Relaxed structures from a DFT study of an As vacancy near the interface of HfO2 on Ga-terminated GaAs(001)

They can include metastable forms and reference structures, such as a clean host or a free molecule. Learned potentials proposed many of the starting structures, and made any amorphous part.

A periodic cell (As39Ga48H2Hf38O87, charge -3), relaxed in r2SCAN:
214
Lattice="11.3358 0 0 0 11.3358 0 0.2078 -0.655 27.7449" pbc="T T T"
Ga 8.307 0.387 0.249
Ga 3.365 10.882 0.217
Ga 5.518 8.331 0.266
Ga 11.074 3.07 0.389
Ga 5.923 2.705 0.454
Ga 2.52 5.565 0.469
Ga 0.41 8.183 0.586
Ga 8.688 5.599 0.778
As 7.206 9.794 1.536
As 4.352 1.304 1.658
As 9.956 1.387 1.75
As 4.214 6.893 1.761
As 1.679 9.849 1.764
As 1.362 4.081 1.901
As 7.168 4.166 1.95
As 10.13 7.057 2.004
Ga 0.159 -0.049 3.145
Ga 5.818 11.196 3.095
Ga 2.935 2.679 3.21
Ga 8.6 8.539 3.198
Ga 8.617 2.736 3.319
Ga 5.686 5.588 3.265
Ga 2.923 8.374 3.275
Ga 0.116 5.577 3.411
As 1.525 1.315 4.648
As 7.179 1.271 4.608
As 4.312 4.128 4.649
As 7.169 7.041 4.571
As 4.371 9.853 4.577
As 10.063 9.898 4.598
As 10.024 4.138 4.73
As 1.552 6.998 4.736
Ga 8.555 5.588 6.045
Ga 5.756 8.434 6.018
Ga 8.641 -0.063 6.07
Ga 3.03 -0.041 6.115
Ga 5.721 2.632 6.081
Ga 0.104 8.455 6.08
Ga 0.199 2.809 6.168
Ga 2.873 5.505 6.164
As 7.162 4.142 7.435
As 4.364 7.006 7.432
As 9.981 7.013 7.424
As 7.189 9.826 7.418
As 10.064 1.335 7.499
As 1.531 9.86 7.495
As 4.245 1.463 7.596
As 1.675 4.032 7.658
Ga 0.099 5.512 8.733
Ga 5.715 -0.068 8.763
Ga 8.592 2.729 8.9
Ga 5.685 5.514 8.871
Ga 2.926 8.378 8.902
Ga 8.569 8.413 8.852
Ga 0.203 0.008 9.001
As 1.788 1.533 10.121
As 1.426 6.912 10.236
As 9.967 9.841 10.244
As 7.173 1.225 10.274
As 10.038 4.171 10.282
As 7.153 7.001 10.264
As 4.363 9.843 10.28
Ga 4.361 4.196 10.404
Ga 11.317 8.318 11.549
Ga 2.881 -0.032 11.626
Ga 5.677 2.601 11.619
Ga 0.241 2.695 11.567
Ga 8.488 -0.214 11.738
Ga 2.74 5.406 11.682
Ga 8.568 5.576 11.662
Ga 5.736 8.412 11.718
As 1.487 9.687 12.848
As 10.069 1.317 12.876
As 4.269 6.929 13.006
As 7.125 4.149 13.053
As 9.938 6.98 13.139
As 4.354 1.275 13.219
As 1.419 4.04 13.317
As 7.04 9.768 13.326
Ga 11.16 10.875 14.051
Ga 8.571 2.614 14.209
Ga 2.74 8.244 14.34
Ga 5.544 5.428 14.421
Ga 0.214 5.786 14.494
Ga 3.241 2.934 14.628
Ga 8.692 8.481 14.631
Ga 5.978 0.269 14.718
O 7.541 1.274 14.931
O 9.812 9.933 14.96
O 1.592 6.939 15.069
O 4.274 4.342 15.321
H 3.253 9.192 15.497
O 0.582 -0.153 15.74
O 9.043 2.955 16.029
O 3.128 2.001 16.211
O 5.946 6.019 16.158
O 11.059 5.46 16.323
O 8.242 7.748 16.339
O 10.901 8.101 16.499
O 5.847 0.743 16.568
O 5.509 9.024 16.736
Hf 10.482 10.161 16.935
Hf 1.686 0.877 17.04
Hf 7.834 1.444 16.997
Hf 1.365 6.95 17.11
O 3.439 7.182 17.102
O 8.772 -0.207 17.22
O 0.742 2.718 17.159
Hf 4.227 5.209 17.238
O 3.365 -0.258 17.315
Hf 10.387 3.793 17.28
Hf 6.455 7.509 17.412
O 2.188 5.09 17.604
Hf 3.764 9.169 17.709
O 1.67 8.93 17.767
Hf 9.728 7.296 17.878
Hf 4.576 1.419 18.005
O 11.395 0.233 18.203
O 4.076 3.475 18.308
O 9.211 5.285 18.307
O 6.589 2.075 18.593
O 9.198 2.312 18.557
O 5.333 6.1 18.691
O 10.289 9.129 18.742
Hf 1.955 3.535 18.856
O 0.19 6.9 18.884
O 7.903 7.792 18.882
O 2.452 1.53 18.988
O 11.252 3.874 19.196
O 4.946 8.532 19.304
O 4.924 0.189 19.505
Hf 0.874 8.968 19.652
Hf 10.584 1.118 19.834
O 2.537 7.319 20.041
O 2.696 10.081 20.068
Hf 9.608 4.711 20.188
Hf 7.649 2.125 20.293
O 8.812 0.447 20.418
Hf 4.51 6.777 20.518
O 2.264 4.582 20.577
O 0.183 10.731 20.666
O 7.699 4.12 20.841
Hf 7.92 8.068 20.82
Hf 4.833 10.019 20.782
O 0.783 1.876 21.047
Hf 2.322 0.458 21.12
O 9.713 2.747 21.077
O 9.249 6.545 21.1
O 5.022 4.782 21.287
O 6.445 6.823 21.329
O 6.754 9.707 21.256
O 11.138 5.092 21.538
Hf 1.433 6.39 21.475
O 0.453 8.185 21.511
O 9.237 9.394 21.628
O 3.51 2.189 21.706
O 6.75 1.187 21.833
O 4.383 8.343 21.957
O 4.121 -0.098 22.215
Hf 3.395 4.077 22.229
Hf 8.055 -0.378 22.269
Hf 11.249 3.129 22.441
Hf 6.667 4.974 22.428
O 3.207 6.223 22.423
Hf 11.066 9.874 22.618
O 1.593 10.792 22.744
Hf 10.026 6.321 23.087
O 9.883 0.19 23.159
O 1.629 3.893 23.21
O 7.964 6.267 23.341
Hf 4.71 1.471 23.39
O 9.899 4.25 23.54
O 0.674 6.431 23.517
O 6.353 3.078 23.574
O 10.107 8.332 23.731
Hf 4.146 7.647 23.847
O 0.331 1.981 24.013
O 5.539 5.652 24.035
O 7.635 10.269 24.076
O 3.899 3.427 24.191
O 4.345 9.763 24.444
O 2.98 1.129 24.509
O 2.279 8.312 24.51
O 6.034 8.003 24.565
Hf 2.415 10.402 24.683
O 5.889 0.723 24.844
O 11.501 10.243 24.775
Hf 10.554 0.725 25.15
Hf 1.914 2.936 25.08
O 3.331 6.149 25.226
O 9.134 2.171 25.295
Hf 7.12 2.366 25.34
O 9.627 6.293 25.282
Hf 7.392 6.542 25.302
Hf 6.155 9.857 25.308
Hf 1.385 6.587 25.415
O 7.755 4.406 25.51
Hf 9.847 4.261 25.575
O 0.605 4.585 25.564
Hf 9.899 8.811 25.629
Hf 4.739 4.715 25.694
O 7.99 8.361 26.112
O 0.512 1.814 26.448
O 11.423 7.937 26.548
O 9.562 10.693 26.456
O 5.723 3.088 26.644
O 3.081 3.896 26.643
O 2.489 10.629 26.598
O 5.846 6.247 26.688
O 7.318 0.959 27.198
O 5.085 9.27 27.166
H 8.242 5.911 27.464
O 1.76 6.312 27.505
O 10.033 3.744 27.568

A periodic cell (As39Ga48H2Hf38O87, charge -3), relaxed in r2SCAN:
214
Lattice="11.3358 0 0 0 11.3358 0 0.2078 -0.655 27.7449" pbc="T T T"
Ga 8.287 0.36 0.241
Ga 3.35 10.864 0.216
Ga 5.501 8.321 0.265
Ga 5.904 2.677 0.441
Ga 11.061 3.05 0.388
Ga 2.504 5.548 0.473
Ga 0.38 8.155 0.587
Ga 8.671 5.574 0.776
As 7.188 9.761 1.54
As 4.338 1.277 1.66
As 9.929 1.366 1.739
As 4.201 6.867 1.753
As 1.657 9.818 1.752
As 1.337 4.066 1.906
As 7.137 4.146 1.934
As 10.099 7.034 2.012
Ga 5.787 11.147 3.097
Ga 0.11 11.235 3.11
Ga 2.932 2.674 3.195
Ga 8.549 8.485 3.226
Ga 8.569 2.702 3.299
Ga 5.682 5.581 3.27
Ga 2.887 8.328 3.257
Ga 0.068 5.541 3.422
As 7.147 1.229 4.595
As 1.492 1.279 4.58
As 4.307 4.119 4.647
As 7.133 7.004 4.632
As 4.36 9.758 4.57
As 10.026 9.858 4.593
As 9.925 4.128 4.722
As 1.516 6.965 4.729
Ga 0.08 2.706 6.037
Ga 2.924 11.17 5.992
Ga 8.588 -0.119 6.064
Ga 5.833 2.728 6.064
Ga 5.655 8.32 6.127
Ga 0.046 8.397 6.078
Ga 8.435 5.484 6.162
Ga 2.987 5.622 6.155
As 4.342 1.266 7.358
As 1.495 4.122 7.4
As 7.159 9.777 7.439
As 10.023 1.299 7.465
As 9.934 6.971 7.451
As 1.496 9.81 7.466
As 6.973 4.195 7.639
As 4.466 6.83 7.652
Ga 5.762 -0.097 8.84
Ga 3.03 2.783 8.761
Ga 8.567 2.762 8.81
Ga 0.079 5.547 8.815
Ga 2.969 8.349 8.818
Ga 0.093 -0.104 8.911
Ga 8.473 8.314 8.934
As 1.605 1.363 10.204
As 6.997 6.863 10.209
As 1.486 6.954 10.237
As 9.929 9.792 10.247
As 7.232 1.272 10.272
As 10.004 4.185 10.278
As 4.378 9.819 10.277
Ga 4.269 4.056 10.371
Ga 0.233 2.821 11.595
Ga 5.903 2.823 11.607
Ga 8.575 5.714 11.628
Ga 11.36 8.346 11.553
Ga 8.523 -0.182 11.742
Ga 3.017 -0.026 11.659
Ga 2.971 5.601 11.673
Ga 5.863 8.425 11.691
As 1.537 9.738 12.841
As 10.124 1.356 12.875
As 4.465 1.425 13.12
As 7.262 4.26 13.128
As 9.987 7.027 13.149
As 4.365 7.07 13.092
As 1.556 4.146 13.226
As 7.077 9.823 13.334
Ga 11.203 10.908 14.051
Ga 8.656 2.666 14.224
Ga 5.593 5.48 14.444
Ga 2.784 8.328 14.384
Ga 0.29 5.83 14.456
Ga 3.29 2.978 14.599
Ga 8.721 8.521 14.647
Ga 6.033 0.351 14.671
O 7.598 1.335 14.924
O 9.857 9.968 14.959
O 1.632 7.003 15.069
O 4.31 4.383 15.319
H 3.228 9.292 15.551
O 0.618 -0.129 15.742
O 9.117 2.967 16.047
O 3.147 2.009 16.151
O 5.979 6.047 16.192
O 11.141 5.454 16.277
O 8.253 7.802 16.362
O 5.872 0.8 16.525
O 10.909 8.115 16.508
O 5.52 9.058 16.749
Hf 10.516 10.189 16.935
Hf 1.718 0.912 17.032
Hf 7.871 1.476 16.993
Hf 1.384 6.972 17.108
O 3.46 7.214 17.106
O 8.803 -0.177 17.214
O 0.795 2.755 17.167
Hf 4.249 5.235 17.242
O 3.392 -0.225 17.307
Hf 10.444 3.839 17.276
Hf 6.462 7.549 17.438
O 2.216 5.124 17.631
Hf 3.776 9.203 17.72
O 1.68 8.956 17.767
Hf 9.736 7.346 17.904
Hf 4.611 1.429 17.99
O 11.418 0.272 18.197
O 4.096 3.484 18.287
O 9.254 5.32 18.296
O 6.611 2.089 18.584
O 9.215 2.342 18.571
O 5.342 6.11 18.707
O 10.313 9.167 18.75
Hf 1.987 3.551 18.867
O 0.204 6.927 18.885
O 7.912 7.824 18.908
O 2.489 1.546 18.986
O 11.277 3.893 19.2
O 4.964 8.534 19.307
O 4.981 0.165 19.46
Hf 0.895 8.981 19.655
Hf 10.595 1.136 19.829
O 2.542 7.339 20.049
O 2.719 10.099 20.054
Hf 9.623 4.718 20.18
Hf 7.666 2.136 20.289
O 8.827 0.455 20.417
Hf 4.514 6.785 20.523
O 2.279 4.602 20.587
O 0.208 10.748 20.666
O 7.71 4.131 20.837
Hf 7.922 8.069 20.849
Hf 4.849 10.031 20.775
O 0.795 1.892 21.041
Hf 2.319 0.463 21.124
O 9.723 2.758 21.08
O 9.26 6.549 21.097
O 5.025 4.784 21.292
O 6.442 6.824 21.341
O 6.76 9.71 21.275
O 11.143 5.097 21.541
Hf 1.437 6.401 21.479
O 0.461 8.197 21.514
O 9.246 9.407 21.625
O 3.504 2.202 21.711
O 6.761 1.194 21.824
O 4.386 8.356 21.958
O 4.128 -0.082 22.196
Hf 3.4 4.088 22.243
Hf 8.062 -0.366 22.268
Hf 11.254 3.134 22.445
Hf 6.67 4.972 22.428
O 3.21 6.235 22.43
Hf 11.07 9.878 22.617
O 1.602 10.791 22.748
Hf 10.028 6.318 23.088
O 9.889 0.197 23.159
O 1.631 3.897 23.218
O 7.965 6.275 23.336
Hf 4.704 1.476 23.389
O 9.899 4.25 23.543
O 0.676 6.436 23.52
O 6.349 3.074 23.566
O 10.106 8.332 23.724
Hf 4.145 7.656 23.847
O 0.329 1.98 24.014
O 5.543 5.648 24.041
O 7.636 10.275 24.076
O 3.899 3.428 24.199
O 4.345 9.774 24.44
O 2.979 1.129 24.509
O 2.281 8.313 24.52
O 6.031 8.008 24.566
Hf 2.412 10.402 24.689
O 5.885 0.722 24.836
O 11.499 10.24 24.773
Hf 1.912 2.933 25.083
Hf 10.549 0.722 25.15
O 3.332 6.149 25.232
O 9.129 2.168 25.297
Hf 7.116 2.364 25.331
O 9.621 6.294 25.28
Hf 7.386 6.543 25.297
Hf 6.156 9.865 25.307
Hf 1.384 6.582 25.419
O 7.747 4.403 25.498
Hf 9.84 4.261 25.578
O 0.597 4.582 25.566
Hf 9.896 8.805 25.624
Hf 4.737 4.715 25.701
O 7.987 8.36 26.109
O 0.509 1.805 26.449
O 11.416 7.928 26.546
O 9.557 10.684 26.453
O 5.717 3.075 26.637
O 3.075 3.888 26.647
O 2.476 10.634 26.603
O 5.846 6.243 26.688
O 7.294 0.925 27.185
O 5.069 9.259 27.161
H 8.242 5.885 27.45
O 1.74 6.292 27.509
O 10.025 3.726 27.566

A periodic cell (As39Ga48H2Hf38O87, charge +3), relaxed in HSE06:
214
Lattice="11.3358 0 0 0 11.3358 0 0.2078 -0.655 27.7449" pbc="T T T"
Ga 8.309 0.364 0.225
Ga 5.52 8.31 0.209
Ga 3.375 10.86 0.184
Ga 5.914 2.685 0.417
Ga 11.057 3.061 0.354
Ga 2.511 5.538 0.435
Ga 0.404 8.166 0.56
Ga 8.687 5.588 0.754
As 7.193 9.777 1.523
As 4.348 1.284 1.642
As 9.941 1.378 1.742
As 4.209 6.887 1.731
As 1.672 9.835 1.747
As 1.34 4.069 1.889
As 7.157 4.155 1.925
As 10.13 7.047 2.003
Ga 5.806 11.183 3.029
Ga 0.122 11.25 3.047
Ga 2.91 2.65 3.105
Ga 8.598 8.541 3.139
Ga 5.708 5.62 3.177
Ga 2.908 8.34 3.202
Ga 8.584 2.72 3.254
Ga 0.112 5.564 3.366
As 4.309 4.131 4.537
As 4.361 9.813 4.528
As 1.495 1.286 4.564
As 7.158 1.259 4.583
As 7.171 7.046 4.551
As 10.049 9.89 4.572
As 9.974 4.14 4.681
As 1.544 6.989 4.714
Ga 5.743 2.737 5.912
Ga 2.902 11.171 5.94
Ga 8.616 -0.08 6
Ga 0.08 2.693 5.985
Ga 2.978 5.533 6.003
Ga 8.561 5.618 5.987
Ga 0.079 8.439 6.008
Ga 5.776 8.455 5.958
As 4.384 1.274 7.345
As 7.171 4.11 7.425
As 1.492 4.17 7.396
As 4.332 7.025 7.421
As 9.989 7.012 7.413
As 7.182 9.837 7.408
As 10.019 1.321 7.459
As 1.499 9.823 7.468
Ga 2.66 2.422 8.507
Ga 6.074 5.891 8.594
Ga 5.754 -0.118 8.825
Ga 11.372 5.554 8.797
Ga 8.59 8.438 8.812
Ga 11.397 -0.109 8.885
Ga 8.637 2.749 8.877
Ga 2.93 8.426 8.886
As 7.195 1.285 10.24
As 1.47 6.934 10.209
As 1.55 1.321 10.299
As 10.02 4.191 10.284
As 7.217 7.066 10.346
As 4.366 9.845 10.271
As 9.922 9.835 10.28
Ga 0.172 2.814 11.637
Ga 11.326 8.348 11.591
Ga 2.978 -0.096 11.705
Ga 8.644 5.617 11.712
Ga 5.763 8.504 11.741
Ga 8.484 -0.186 11.817
Ga 6.077 2.457 11.999
Ga 2.571 5.798 12.035
As 10.109 1.327 12.9
As 1.513 9.688 12.872
As 4.389 6.971 13.028
As 4.332 1.371 13.192
As 7.226 4.248 13.158
As 9.943 7.052 13.177
As 1.433 4.103 13.315
As 7.047 9.797 13.37
Ga 11.175 10.86 14.098
Ga 8.652 2.606 14.292
Ga 2.803 8.286 14.419
Ga 5.588 5.486 14.537
Ga 0.208 5.914 14.585
Ga 6.003 0.302 14.745
Ga 3.243 3.033 14.68
Ga 8.689 8.509 14.768
O 7.573 1.274 14.891
O 9.799 9.963 14.945
O 1.655 6.982 15.083
O 4.272 4.422 15.299
H 3.529 9.28 15.339
O 0.566 -0.14 15.74
O 3.1 2.003 16.121
O 9.043 2.969 16.055
O 5.937 6.103 16.213
O 11.068 5.445 16.291
O 8.203 7.802 16.399
O 5.82 0.851 16.493
O 10.899 8.117 16.492
O 5.48 9.137 16.876
Hf 1.652 0.922 17.038
Hf 7.829 1.458 17.049
Hf 10.474 10.188 16.982
O 0.783 2.78 17.131
O 3.327 -0.211 17.164
O 8.747 -0.197 17.188
Hf 1.433 7.035 17.187
O 3.489 7.287 17.183
Hf 10.405 3.808 17.324
Hf 4.224 5.266 17.296
Hf 6.367 7.595 17.566
O 2.203 5.153 17.651
O 1.7 9.005 17.8
Hf 9.726 7.324 17.91
Hf 4.549 1.365 17.995
Hf 3.791 9.364 17.96
O 11.358 0.299 18.185
O 4.066 3.461 18.246
O 9.272 5.308 18.325
O 9.163 2.332 18.557
O 6.547 1.939 18.656
O 5.336 6.05 18.737
O 10.303 9.159 18.745
O 2.491 1.525 18.947
Hf 1.986 3.55 18.872
O 0.211 6.95 18.865
O 7.918 7.804 18.925
O 4.899 -0.208 19.186
O 11.264 3.84 19.206
O 5.056 8.433 19.387
Hf 0.887 8.959 19.692
Hf 10.591 1.126 19.873
O 2.724 10.056 20.049
O 2.535 7.324 20.067
Hf 9.616 4.701 20.216
Hf 7.653 2.113 20.331
O 8.824 0.449 20.44
O 2.291 4.589 20.584
Hf 4.514 6.736 20.574
O 0.228 10.739 20.672
Hf 4.885 9.963 20.844
O 7.716 4.106 20.853
Hf 7.924 8.04 20.877
O 0.806 1.871 21.053
O 9.732 2.737 21.085
O 9.265 6.53 21.112
Hf 2.294 0.412 21.171
O 5.036 4.744 21.317
O 6.778 9.683 21.334
O 6.444 6.79 21.364
O 11.154 5.083 21.546
Hf 1.45 6.382 21.51
O 0.45 8.169 21.528
O 9.251 9.39 21.642
O 3.491 2.165 21.721
O 6.738 1.15 21.824
O 4.38 8.33 21.977
O 4.142 -0.086 22.155
Hf 3.401 4.05 22.243
Hf 8.084 -0.384 22.293
Hf 6.682 4.957 22.441
O 3.233 6.206 22.44
Hf 11.272 3.125 22.455
Hf 11.066 9.841 22.643
O 1.618 10.727 22.767
Hf 10.036 6.311 23.102
O 9.91 0.18 23.165
O 1.641 3.884 23.231
O 7.979 6.262 23.345
Hf 4.713 1.453 23.403
O 9.91 4.239 23.541
O 0.687 6.427 23.533
O 6.362 3.054 23.58
O 10.105 8.312 23.745
Hf 4.158 7.629 23.877
O 0.341 1.972 24.03
O 5.573 5.636 24.063
O 7.676 10.262 24.108
O 3.909 3.397 24.204
O 4.354 9.766 24.442
O 2.987 1.097 24.508
O 6.037 7.994 24.59
O 2.306 8.288 24.559
Hf 2.419 10.373 24.708
O 5.908 0.711 24.847
O 11.496 10.216 24.784
Hf 10.559 0.702 25.14
Hf 1.924 2.908 25.083
O 3.347 6.117 25.242
O 9.144 2.154 25.31
Hf 7.138 2.358 25.322
O 9.626 6.273 25.294
Hf 7.401 6.525 25.294
Hf 6.174 9.857 25.293
Hf 1.399 6.561 25.417
O 7.768 4.393 25.532
Hf 9.862 4.239 25.561
O 0.618 4.562 25.589
Hf 9.892 8.789 25.639
Hf 4.753 4.688 25.684
O 7.988 8.341 26.149
O 0.515 1.791 26.462
O 9.582 10.67 26.483
O 5.737 3.061 26.644
O 11.418 7.906 26.558
O 2.463 10.626 26.628
O 3.102 3.864 26.666
O 5.858 6.226 26.707
O 7.31 0.922 27.228
O 5.091 9.268 27.189
H 8.217 5.949 27.519
O 1.774 6.306 27.53
O 10.03 3.739 27.584

A periodic cell (As39Ga48H2Hf38O87, charge +2, net moment 1 μB), relaxed in HSE06:
214
Lattice="11.3358 0 0 0 11.3358 0 0.2078 -0.655 27.7449" pbc="T T T"
Ga 8.31 0.36 0.23
Ga 5.521 8.308 0.216
Ga 3.378 10.859 0.194
Ga 5.92 2.683 0.426
Ga 11.061 3.056 0.359
Ga 2.515 5.536 0.442
Ga 0.41 8.16 0.567
Ga 8.692 5.583 0.764
As 7.196 9.773 1.531
As 4.355 1.28 1.654
As 9.946 1.373 1.748
As 4.214 6.882 1.739
As 1.678 9.829 1.756
As 1.346 4.064 1.895
As 7.165 4.149 1.937
As 10.135 7.041 2.011
Ga 2.918 2.65 3.124
Ga 0.128 11.247 3.063
Ga 5.811 11.174 3.051
Ga 5.711 5.612 3.195
Ga 2.916 8.338 3.221
Ga 8.6 8.533 3.153
Ga 8.594 2.715 3.273
Ga 0.116 5.556 3.381
As 1.502 1.282 4.577
As 7.163 1.255 4.596
As 4.314 4.128 4.558
As 7.176 7.038 4.564
As 4.369 9.804 4.554
As 10.053 9.884 4.581
As 9.985 4.132 4.705
As 1.55 6.982 4.724
Ga 5.751 2.731 5.941
Ga 8.621 -0.087 6.019
Ga 0.098 2.687 6.019
Ga 2.979 5.532 6.034
Ga 8.561 5.61 6.012
Ga 0.085 8.434 6.024
Ga 5.78 8.433 5.991
Ga 2.911 11.175 5.969
As 4.388 1.276 7.369
As 7.178 4.105 7.441
As 1.51 4.159 7.426
As 9.995 7.006 7.426
As 7.187 9.829 7.422
As 10.026 1.313 7.475
As 4.345 7.003 7.455
As 1.507 9.816 7.479
Ga 2.745 2.485 8.607
Ga 6.015 5.799 8.692
Ga 5.78 -0.103 8.842
Ga 11.383 5.55 8.815
Ga 8.592 8.428 8.828
Ga 0.07 -0.117 8.901
Ga 8.624 2.722 8.899
Ga 2.938 8.418 8.904
As 1.499 6.908 10.223
As 1.552 1.319 10.307
As 7.156 1.322 10.276
As 10.012 4.191 10.292
As 9.924 9.831 10.294
As 4.367 9.858 10.279
As 7.216 7.057 10.354
Ga 0.176 2.816 11.642
Ga 11.341 8.329 11.592
Ga 2.986 -0.072 11.733
Ga 5.78 2.758 11.694
Ga 8.628 5.611 11.739
Ga 5.762 8.499 11.742
Ga 8.458 -0.152 11.808
Ga 2.696 5.687 11.947
As 10.091 1.345 12.899
As 1.506 9.699 12.87
As 4.38 6.988 13.042
As 4.371 1.419 13.148
As 7.172 4.228 13.116
As 9.952 7.047 13.18
As 1.464 4.102 13.3
As 7.041 9.811 13.358
Ga 11.159 10.875 14.085
Ga 8.604 2.626 14.267
Ga 2.79 8.293 14.406
Ga 5.597 5.485 14.518
Ga 0.232 5.894 14.561
Ga 6 0.354 14.694
Ga 3.265 3.01 14.665
Ga 8.679 8.516 14.745
O 7.605 1.246 14.899
O 9.799 9.962 14.948
O 1.655 6.983 15.085
O 4.279 4.418 15.298
H 3.478 9.276 15.373
O 0.555 -0.128 15.734
O 9.022 2.985 16.046
O 3.106 2.022 16.145
O 5.942 6.099 16.206
O 11.071 5.445 16.28
O 8.21 7.806 16.391
O 5.812 0.88 16.466
O 10.909 8.122 16.495
O 5.489 9.13 16.863
Hf 1.649 0.925 17.028
Hf 7.826 1.457 17.032
Hf 10.472 10.19 16.971
O 0.77 2.778 17.127
O 3.321 -0.209 17.155
O 8.749 -0.194 17.201
Hf 1.435 7.034 17.174
O 3.493 7.281 17.185
Hf 10.396 3.814 17.304
Hf 4.228 5.263 17.28
Hf 6.378 7.586 17.547
O 2.204 5.151 17.639
O 1.707 9.001 17.8
Hf 9.731 7.327 17.899
Hf 3.801 9.361 17.932
Hf 4.544 1.374 17.971
O 11.364 0.294 18.185
O 4.068 3.467 18.253
O 9.269 5.311 18.317
O 6.543 1.938 18.648
O 9.159 2.334 18.557
O 5.341 6.049 18.73
O 10.304 9.159 18.743
O 2.485 1.528 18.944
Hf 1.983 3.552 18.857
O 0.213 6.949 18.864
O 7.92 7.8 18.918
O 4.896 -0.21 19.166
O 11.26 3.843 19.196
O 5.049 8.434 19.378
Hf 0.885 8.96 19.682
Hf 10.591 1.131 19.861
O 2.537 7.321 20.067
O 2.72 10.059 20.053
Hf 9.618 4.7 20.205
Hf 7.653 2.114 20.314
O 8.827 0.451 20.437
O 2.285 4.584 20.581
Hf 4.515 6.738 20.559
O 0.224 10.74 20.672
O 7.714 4.106 20.845
Hf 4.879 9.967 20.824
Hf 7.923 8.041 20.866
O 0.801 1.869 21.053
O 9.732 2.741 21.083
O 9.262 6.528 21.111
Hf 2.29 0.412 21.166
O 5.034 4.744 21.315
O 6.777 9.686 21.315
O 6.445 6.79 21.361
O 11.152 5.082 21.544
Hf 1.449 6.383 21.502
O 0.451 8.171 21.525
O 9.249 9.388 21.638
O 3.488 2.165 21.721
O 6.736 1.153 21.815
O 4.384 8.331 21.97
O 4.144 -0.085 22.147
Hf 3.397 4.051 22.236
Hf 8.079 -0.384 22.281
Hf 6.682 4.957 22.435
O 3.23 6.206 22.437
Hf 11.269 3.125 22.451
Hf 11.065 9.841 22.637
O 1.617 10.729 22.767
Hf 10.035 6.309 23.098
O 9.903 0.175 23.168
O 1.639 3.882 23.23
O 7.979 6.258 23.345
Hf 4.713 1.452 23.398
O 9.91 4.239 23.543
O 0.685 6.426 23.532
O 6.362 3.05 23.581
O 10.105 8.313 23.743
Hf 4.155 7.63 23.867
O 0.336 1.972 24.029
O 5.574 5.632 24.061
O 7.659 10.264 24.094
O 3.908 3.398 24.201
O 4.351 9.765 24.437
O 2.986 1.097 24.506
O 6.032 7.992 24.588
O 2.305 8.288 24.556
Hf 2.417 10.374 24.709
O 5.901 0.712 24.85
O 11.497 10.216 24.785
Hf 10.556 0.701 25.14
Hf 1.923 2.907 25.081
O 3.348 6.116 25.237
O 9.142 2.153 25.31
Hf 7.134 2.355 25.325
O 9.625 6.274 25.293
Hf 7.398 6.524 25.292
Hf 6.169 9.855 25.291
Hf 1.4 6.558 25.417
O 7.767 4.391 25.531
Hf 9.86 4.239 25.564
O 0.617 4.561 25.587
Hf 9.896 8.784 25.639
Hf 4.753 4.687 25.683
O 7.989 8.34 26.139
O 0.515 1.789 26.46
O 9.579 10.666 26.48
O 5.738 3.06 26.649
O 11.421 7.903 26.561
O 2.473 10.623 26.629
O 3.101 3.865 26.663
O 5.858 6.225 26.706
O 7.313 0.921 27.229
O 5.092 9.264 27.188
H 8.225 5.937 27.519
O 1.778 6.301 27.528
O 10.034 3.735 27.584
